DFT results

Task: estimate the HISS result for Fe on In's site near the interface of amorphous HfO2 on amorphous In2O3 (3.0 Å into the amorphous In2O3 from interface 1) (remark: one site in one model; a metastable level in HSE06).
Answer: transition level above valence band of amorphous In2O3 (+1/0) 1.39 eV